When the surface reaction SiH2Cl2* → SiHCl2* + H* on silicon-terminated TaSi2(10-12) precovered with 3.9 N(CH3)2/nm² (1.53 nm² surface supercell) is calculated with rev-vdW-DF2 (remark: this method missed its lab check on clean surfaces' barriers; the layer rearranges into a higher form than its reference, and a lower one may exist; getting through the layer probably has a higher barrier), the apparent activation energy relative to the gas-phase reactant is -0.16 eV.
We ran optB88-vdW//rev-vdW-DF2 on the reaction Ir(CH2CHCHCH2)(Cp)* → Ir(CH2CHCHCH2)* + (Cp)* on Ir(111) precovered with 7.4 O per nm² (1.61 nm² surface supercell) (remark: the same calculation in rev-vdW-DF2 missed its lab check on clean surfaces' barriers; any barrier to entering the layer is left out; DFT didn't follow the whole path) and found that its apparent activation energy relative to the gas-phase reactant is -0.19 eV.
When the reaction NiCp2* → Ni(Cp)* + (Cp)* on Ni/Si-terminated NiSi(111) precovered with 5.2 Cl per nm² (1.54 nm² surface supercell) is calculated with optB88-vdW//rev-vdW-DF2 (remark: the same calculation in rev-vdW-DF2 missed its lab check on clean surfaces' barriers; the layer rearranges into a higher form than its reference, and a lower one may exist; the search may have missed a lower arrangement of the layer; any barrier to entering the layer is left out; DFT didn't follow the whole path), the apparent activation energy relative to the gas-phase reactant is 0.17 eV.
We ran r2SCAN+rVV10//rev-vdW-DF2 on the reaction Si2Cl6* → SiCl2SiCl3* + Cl* on Si-terminated NbSi2(10-12) precovered with 3.3 N(CH3)2 per nm² (1.53 nm² cell) (remark: the same calculation in rev-vdW-DF2 missed its lab check on clean surfaces' barriers; the layer rearranges into a higher form than its reference, and a lower one may exist; the search may have missed a lower arrangement of the layer; getting through the layer probably has a higher barrier) and found that its apparent activation energy relative to the gas-phase reactant is -0.59 eV.
We ran rev-vdW-DF2 on the reaction CH3OH* → CH3O* + H* on Mo(110) with 1.1 toluene per nm² preadsorbed (1.75 nm² surface supercell) (remark: this method missed its lab check on clean surfaces' barriers; any barrier to entering the layer is left out) and found that its apparent activation energy relative to the gas-phase reactant is -0.51 eV.
We ran r2SCAN+rVV10//rev-vdW-DF2 on CH3CH(CH3)OH* → CH3CH(CH2)OH* + H* on Ru(0001) at a DMPD precoverage of 1.3 nm⁻² (1.59 nm² cell, dmpd: 2,4-dimethylpentadienyl) (remark: the same calculation in rev-vdW-DF2 missed its lab check on clean surfaces' barriers; any barrier to entering the layer is left out) and found that its apparent activation energy relative to the gas-phase reactant is -0.31 eV.
We ran r2SCAN+rVV10//rev-vdW-DF2 on the dissociation of TaI5* into TaI4* and I* on the Al-terminated Al3Ta(110) surface precovered with 17.2 Al atoms/nm² (1.4 nm² surface supercell) (remark: the same calculation in rev-vdW-DF2 missed its lab check on clean surfaces' barriers; the top lies below the separated reactants or products) and found that its apparent activation energy relative to the gas-phase reactant is -2.03 eV and its transition-state destabilization relative to the clean surface, both energies referenced to the gas (positive = less stable) is 0.49 eV.
We ran rev-vdW-DF2 on the reaction AlI3* → AlI2* + I* on Al/Co-terminated CoAl(110) precovered with 6.6 Cl per nm² (0.91 nm² cell) (remark: this method missed its lab check on clean surfaces' barriers; the saddle has no imaginary mode on a rigid slab; the layer rearranges into a higher form than its reference, and a lower one may exist; any barrier to entering the layer is left out) and found that its apparent activation energy relative to the gas-phase reactant is -0.72 eV.
We ran r2SCAN+rVV10//rev-vdW-DF2 on *Ni(CH2CHCH2)2 → *Ni(CH2CHCH2) + *CH2CHCH2 on NiAl(110) (Al/Ni-terminated, Ni precoverage 22.4 nm⁻²) (0.94 nm² surface supercell) (remark: the same calculation in rev-vdW-DF2 missed its lab check on clean surfaces' barriers; the barrier may be too high, as the path starts above the reactants' lowest state; the saddle has no imaginary mode on a rigid slab; the surface itself rearranges; may include the slab's own magnetism; the layer rearranges into a higher form than its reference, and a lower one may exist; the saddle is mainly another motion than the bond's breaking) and found that its apparent activation energy relative to the gas-phase reactant is -3.17 eV.
When dissociation of adsorbed Si3H8 into SiH3SiH2SiH2* and H* on Si-terminated MoSi2(112) (tetragonal phase) bearing 4.0 PF3 per nm² (1.24 nm² surface supercell) is calculated with rev-vdW-DF2 (remark: this method missed its lab check on clean surfaces' barriers; the layer has a lower arrangement that the search missed; the surface itself rearranges; counts from the reactant's rearranged layer; the top may be too high, as its layer is in a higher form than the reactant's; the search may have missed a lower arrangement of the layer), the apparent activation energy relative to the gas-phase reactant is -0.11 eV and the transition-state destabilization relative to the clean surface, both energies referenced to the gas (positive = less stable) is 0.14 eV.
When the reaction SiCl4* → SiCl3* + Cl* on Ru/Si-terminated CsCl-type RuSi(110) precovered with 12.3 F per nm² (0.97 nm² cell) is calculated with optB88-vdW//rev-vdW-DF2 (remark: the same calculation in rev-vdW-DF2 missed its lab check on clean surfaces' barriers; the layer has a lower arrangement that the search missed; the surface itself rearranges; counts from the reactant's rearranged layer; the top may be too high, as its layer is in a higher form than the reactant's; may include a further rebuilding of the surface; only an estimate, as no saddle converged; DFT didn't follow the whole path), the apparent activation energy relative to the gas-phase reactant is 3.11 eV.
When the reaction Cu(P(CH3)3)(acac)* → Cu(acac)* + P(CH3)3* on Al-terminated θ-CuAl2(001) precovered with 2.7 CH3CH(CH2)CH3 per nm² (1.83 nm² cell, acac: acetylacetonate) is calculated with rev-vdW-DF2 (remark: this method missed its lab check on clean surfaces' barriers; the saddle has no imaginary mode on a rigid slab; the surface itself rearranges; the search may have missed a lower arrangement of the layer; further bonds break past the saddle), the apparent activation energy relative to the gas-phase reactant is -2.73 eV.